Calculations on triclinic BaRh2Si9 [P-1] with r2SCAN yield a unit-cell edge length a of 6.234 Å, a length of lattice vector b of 6.254 Å and a unit-cell parameter c of 11.12 Å.